First-principles data

With harmonic transition-state theory on r²SCAN+rVV10//rev-vdW-DF2, we obtain for the elementary step SiFI* → SiI* + F* on Si-terminated MoSi2(10-11) (hexagonal phase) (remark: the same calculation in rev-vdW-DF2 missed its lab check on barriers) a log10 of the reverse rate constant in s⁻¹ at 300 °C, per site at unit coverages of 6.5.
Calculations on Ta-site Al in amorphous TaN (averaged over sites) with RPBE on r²SCAN geometries (remark: not checked against measurements; a learned potential made the glass; some hops don't start from their lowest state; sites were chosen for an easy hop of the host's atom) yield an E_bind to an adjacent Ta vacancy (> 0 for attraction) of 0.18 eV and a ΔQ relative to Ta self-diffusion (ΔEm − Eb, vacancy mechanism, Eb > 0 for attraction) of -1.45 eV.
Calculations on an N atom (in C4H13N2Si; bonded to 2 C and Si) of reacted SiH(NMe2)3 (split into C4H13N2Si (on Si) and C2H6N (on Si)) on Si(100)-p(2×2) (clean, buckled dimers) (at a coverage of 0.85/nm²) with HSE06 ΔSCF on r²SCAN+rVV10 geometries (remark: not checked against measurements; other products may be lower) yield a N 1s core-electron binding energy shift (ΔCEBE) from N attached to 2 C and one Si in gaseous (Me2N)3SiH of 0.45 eV.
With r²SCAN+SOC, we obtain for NaAuSn (Pnma) (after r2SCAN structural relaxation, unit cell with b < a < c) a ballistic-limit conductance per cross-sectional area, current crossing the (111) plane of 0.312 ×10¹⁵ S/m².
Calculations on CF3C(O)2CHC(CF3)O* dissociation into CHC(CF3)O* and CF3C(O)O* on Ir(211) with r²SCAN+rVV10//rev-vdW-DF2 (remark: the same calculation in rev-vdW-DF2 missed its lab check) yield an activation energy from the adsorbed reactant of 0.43 eV.
Calculations on Ta on Si's site in 3C-SiC (F-43m) (charge +1, no free-carrier scattering) with PBEsol (partly with r²SCAN force constants) + T-matrix and Boltzmann transport (remark: the same calculation in r2SCAN missed its lab check on dopants that give free carriers; the defect's scattering is probably a little low; rough, as it's largely extrapolated to long waves; from a small supercell, whose images affect the defect strongly) yield a lattice part of the thermal conductivity at 300 K with 1 × 10²¹ defects per cm³ of 42.6 W/m-K.
With rev-vdW-DF2//r²SCAN+rVV10, we obtain for the reaction [C6H6N]* + MoOCl4 → Cl* + [C6H6N]MoOCl3 at a full inhibitor layer of aniline (bound by aniline + OH* → C6H6N* + H2O; 4.5 per nm²), less one molecule per cell, on amorphous Al2O3 with 7.2×10¹⁴ OH/cm² (1.11 nm² of surface per supercell) (remark: not checked against measurements; one patch of a glass that a learned potential made; the slab has a lower form) a reaction energy between isolated reactants and isolated products of -0.41 eV.
Calculations on the reaction Al(hfac)(CH3)* → Al(CH3)* + hfac* on Al-terminated θ-CuAl2(001) (hfac: hexafluoroacetylacetonate) with rev-vdW-DF2 (remark: this method missed its lab check; the saddle has no imaginary mode on a rigid slab; the barrier may be too low, as DFT didn't follow the whole path) yield an activation energy from the adsorbed reactant of 1.50 eV.
With r2SCAN, we obtain for an In atom (bonded to 5 O and 1 H; to 5 O without the defect; 2.01 Å from the defect) at an O vacancy holding two H (charge +2; as one H on metal and a hydroxyl; the missing O was bonded to 1 In, 2 Ga and 1 Zn; nearest metals Ga at 1.7 Å, Ga at 2.2 Å, In at 2.4 Å, Zn at 2.5 Å and Zn at 3.6 Å) in amorphous indium gallium zinc oxide with an atomic ratio of In:Ga:Zn = 1:2:1 (remark: not checked against measurements; a learned potential made the glass; without the cell's charged background, about 0.2 eV higher per unit of positive charge; with the core hole its sign may differ) an initial-state contribution to the In 1s binding energy shift from the average over In atoms in the defect-free film of -0.07 eV and an initial-state In 1s core-level binding energy shift relative to the same atom in the defect-free structure of 0.32 eV.
With rev-vdW-DF2//r²SCAN+rVV10, we obtain for the reaction [C6H6N]* + Ru(EtCp)2 → EtCp* + [C6H6N]Ru(EtCp)* (Ru(EtCp)2 = bis(ethylcyclopentadienyl)ruthenium) at a full inhibitor layer of aniline (bound by aniline → C6H6N* + ½ H2; 4.5 per nm²), less one molecule per cell, on clean (100)-oriented TiN surface (1.78 nm² of surface per supercell) (remark: not checked against measurements; a lower path may exist; from a constrained structure, not a true saddle; its electronic state is in doubt) a transition-state energy relative to the adsorbed state of 5.22 eV.
With harmonic transition-state theory on RPBE//rev-vdW-DF2, we obtain for WO(OH)Cl2* dissociation to WO2Cl2* + H* at the (110) surface of tungsten (remark: a pose with a barely broken bond is lower) a log10 of the reverse rate constant in s⁻¹ at 300 °C, per site at unit coverages of 2.3.
With PBE0-D3(BJ), we obtain for the gas-phase reaction Hf(NMe2)(OMe)3 → Hf(NMe2)(OMe)2 + OMe a reactant Hf-O distance to the leaving group of 1.921 Å, a Wiberg-Mayer bond order to the leaving group (total) of 0.95, a relaxed force constant of the bond that breaks of 385 N/m, a sum of Bader atomic charges over the leaving ligand in the reactant of -0.68 e and an electronic dissociation energy to unrelaxed fragments of 504 kJ mol⁻¹.